When the (10-10) surface of alpha-MnTe (space group P63/mmc) (7.3 Å film) is calculated with DFT-PBE (remark: not the ground state), the electron work function is 4.60 eV. As measured, MnTe (P63/mmc) has a work function of 5.14 eV (film, UPS).